RPBE run on Ge DB backed by three Ge atoms near the Ge(001)/Al₂O₃ interface, 0.7 Å into the Ge from interface 1, the upper (001) face of Ge against Al2O3, total charge 0, reaction: Ge• + NH3 → Ge-NH2 + H (remark: one path at one site in one model; the bonds that change differ from those named; the released atom ends up bonded, not free; a carrier stays in the bands, so the reacting atoms have another charge; not checked against measurements) finished: ΔE‡ (forward) = 1.17 eV, reverse energy barrier = 1.65 eV, reaction energy = -0.48 eV
RPBE run on a Si dangling bond (backed by three Si) near the interface of HfSiO4 on Si(001), 0.6 Å into the Si from interface 1, the upper (001) face of Si against HfSiO4, total charge 0, reaction: Si• + H2S → Si-SH + H (remark: one path at one site in one model; a route with other bond changes is lower; the released atom ends up bonded, not free; an end point may not be fully relaxed; more than one step, with one saddle converged; the path dips below its start; not checked against measurements) finished: ΔE‡ (forward) = 0.45 eV
DFT (r2SCAN) run on O vacancy near the o-HfO₂(100)/a-SiO₂ interface, 5.8 Å into the orthorhombic HfO2 from interface 1, total charge 0, reaction: among the atoms of the O vacancy + H2, a step that breaks Hf-H and forms Hf-H and Hf-H (remark: one path at one site in one model; a more direct path may be much lower; the start was held apart, and is no minimum; a doubtful saddle; no saddle lies above both ends; not checked against measurements) finished: ΔE‡ (forward) = 0.00 eV
HISS run on Ge DB backed by three Ge atoms near the Ge(001)/GeO₂ interface, 0.9 Å into the Ge from interface 1, total charge 0, reaction: Ge-Cl + H2O → Ge-OH + HCl (remark: one path at one site in one model; not checked against measurements) finished: ΔE‡ (forward) = 1.01 eV
r2SCAN+rVV10 run on germanium dangling bond with two Si back-bonds and one Ge back-bond near the SiO₂/Si₀.₇₅Ge₀.₂₅(001) interface, Si₀.₇₅Ge₀.₂₅ relaxed, 0.9 Å into the Si0.75Ge0.25 from interface 1, total charge 0, reaction: Ge• + HF → Ge-F + H (remark: one path at one site in one model; the released atom ends up bonded, not free; not checked against measurements) finished: ΔE‡ (forward) = 1.25 eV
HISS run on near-interface Si dangling bond with three C neighbours at nitrided SiO₂ on the (0001) and (000-1) faces of 4H-SiC, 0.7 Å into the 4H-SiC from interface 1, the Si face, (0001), of 4H-SiC against nitrided SiO2, total charge -1, reaction: Si-H + H in a bond of the channel → bare Si + H2 (remark: one path at one site in one model; the bonds that change differ from those named; only one step of a longer route, starting from an intermediate; the same calculation in HSE06 missed its lab check) finished: ΔE‡ (forward) = 1.66 eV, reverse energy barrier = 0.86 eV, reaction energy = 0.80 eV
DFT (r2SCAN) run on O vacancy near the Si(001)/SiO₂ boundary (model no. 3), 0.9 Å into the Si from interface 1, total charge 0, reaction: Si-Si + H2O → Si-OH + H-Si (remark: one path at one site in one model; the bonds that change differ from those named; the reactants have a lower arrangement; not checked against measurements) finished: ΔE‡ (forward) = 0.34 eV, reaction energy = -1.12 eV
DFT (r2SCAN) run on near-interfacial V_O in an amorphous Al₂O₃/SiO₂ bilayer, both layers amorphous, 5.2 Å into the amorphous Al2O3 from interface 1, total charge +2, reaction: H in the O vacancy + H on a nearby anion → the vacancy + H2 (remark: one path at one site in one model; an end point may not be fully relaxed; may include a change elsewhere in the stack; not checked against measurements) finished: ΔE‡ (forward) = 0.47 eV, reverse energy barrier = 1.33 eV, reaction energy = -0.86 eV
hybrid DFT (HSE06) run on Ga DB backed by three N atoms near the interface of SiO₂ with the polar faces of GaN, 0.7 Å into the GaN from interface 1, the Ga face, (0001), of GaN against SiO2, total charge 0, reaction: among the atoms of Ga-H + HF, a step that breaks Ga-O and F-H and forms Ga-F and H-H (remark: one path at one site in one model; a more direct path may be much lower; the H2 is bound to the site; an end point may not be fully relaxed; the top is that of the reactants' approach, before the bond breaks; the climb out of an intermediate well exceeds this barrier; more than one step, with one saddle converged; not checked against measurements) finished: ΔE‡ (forward) = 0.30 eV